Computed values

Task: estimate the r2SCAN meta-GGA result for Ca2Mg3Pt2 (space group C2/m, monoclinic).
Answer: colour CIELAB (L*) 86, colour CIELAB (a*) -2, colour CIELAB (b*) 18 and colour CIELAB (C*) 18

Q: What does r2SCAN meta-GGA give for Nb2RuB2 (space group P4/mbm)?
A: The colour CIELAB (L*) is 78, the colour CIELAB (a*) is 4, the colour CIELAB (b*) is 3 and the colour CIELAB (C*) is 5.

Q: What does r2SCAN+rVV10 give for CsCuZrTeS2 (space group Cmcm, orthorhombic)?
A: The colour CIELAB (L*) is 64, the colour CIELAB (a*) is 4, the colour CIELAB (b*) is -3 and the colour CIELAB (C*) is 5.

Task: estimate the r2SCAN meta-GGA result for Pt3AgB (space group R-3m).
Answer: colour CIELAB (L*) 78, colour CIELAB (a*) 4, colour CIELAB (b*) 5 and colour CIELAB (C*) 6

Task: estimate the r2SCAN+rVV10 result for Y2InTe4 (space group Fd-3m, cubic).
Answer: colour CIELAB (L*) 62, colour CIELAB (a*) 1, colour CIELAB (b*) -10 and colour CIELAB (C*) 10

Task: estimate the r2SCAN meta-GGA result for ZrTi (space group Pmc21, orthorhombic).
Answer: colour CIELAB (L*) 82, colour CIELAB (a*) -1, colour CIELAB (b*) 0.00 and colour CIELAB (C*) 1

Q: What does r2SCAN meta-GGA give for LaYIrZn (space group F-43m, cubic)?
A: The colour CIELAB (L*) is 70, the colour CIELAB (a*) is 0.00, the colour CIELAB (b*) is -10 and the colour CIELAB (C*) is 10.

Q: What does r2SCAN meta-GGA give for Sc3PtC4 (space group Immm, orthorhombic)?
A: The colour CIELAB (L*) is 71, the colour CIELAB (a*) is -4, the colour CIELAB (b*) is 5 and the colour CIELAB (C*) is 6.

Q: What does r2SCAN meta-GGA give for CaRu2Sb3 (space group Cmcm, orthorhombic)?
A: The colour CIELAB (L*) is 74, the colour CIELAB (a*) is -1, the colour CIELAB (b*) is 1 and the colour CIELAB (C*) is 1.

Task: estimate the r2SCAN meta-GGA result for LaYPd4Si4 (space group P4/mmm).
Answer: colour CIELAB (L*) 74, colour CIELAB (a*) 5, colour CIELAB (b*) 8 and colour CIELAB (C*) 9

Task: estimate the r2SCAN+rVV10 result for NiSnBi (space group R-3m, rhombohedral).
Answer: colour CIELAB (L*) 80, colour CIELAB (a*) -2, colour CIELAB (b*) 1 and colour CIELAB (C*) 2

Task: estimate the r2SCAN meta-GGA result for Dy5Tl3 (space group I4/mcm, tetragonal).
Answer: colour CIELAB (L*) 71, colour CIELAB (a*) 10, colour CIELAB (b*) 12 and colour CIELAB (C*) 15